Calculated properties

[PBEsol] V5SiB2 in I4/mcm: E_form = -0.74 eV/atom
[r2SCAN] TmMgGa in P-62m: E_form = -0.55 eV/atom